Relaxed structures from a DFT study of the aqueous cleavage of the Si-O bond of Si(OSiH3)2F-OSiH3 (a cluster model of SiO2) by water; 3 further explicit waters

They can include metastable forms and fragments. Learned potentials proposed many of the starting structures.

An intermediate (1 F, 17 H, 7 O and 4 Si atoms, singlet), relaxed in B3LYP-D4 in a continuum of water:
29
pbc="F F F"
F 0.588 -2.634 -0.547
Si 0.443 -0.951 -0.303
O 0.308 0.898 0.031
Si 1.372 1.808 0.976
O 0.315 -0.616 -1.911
Si 0.281 -1.492 -3.307
O 1.909 -0.837 0.451
Si 3.146 -1.845 0.867
O -0.952 -1.114 0.594
O -1.578 2.107 -1.092
O -1.874 0.645 2.486
O -3.296 2.36 0.936
H 2.697 1.903 0.331
H 1.466 1.243 2.335
H 0.743 3.148 1.026
H 0.115 -0.527 -4.419
H 1.547 -2.24 -3.493
H -0.858 -2.442 -3.311
H 3.734 -2.478 -0.338
H 4.169 -1.009 1.537
H 2.678 -2.896 1.802
H -1.27 -2.025 0.684
H -2.295 2.208 -0.403
H -1.958 1.558 -1.796
H -0.484 1.396 -0.449
H -1.538 -0.02 1.838
H -2.371 0.133 3.141
H -4.18 1.995 0.778
H -2.856 1.723 1.558
